At the transition-state theory on r2SCAN+rVV10 level, the reaction Hf(NMe2)4 → C8H23HfN4* + H* (by C-H scission; Hf(NMe2)4 = tetrakis(dimethylamido)hafnium) at a full inhibitor layer of ethanethiol (bound by EtSH → C2H5S* + ½ H2; 6.1 per nm²) on clean (110) surface of tungsten (1.48 nm² surface unit cell, gas-phase pressure of 10 Pa) (remark: not checked against measurements; other bonds change too; the inhibitors move aside, over an unknown barrier; with estimated vibrations) shows a base-10 logarithm of the reverse rate coefficient in s⁻¹ at 250 °C of 8.8.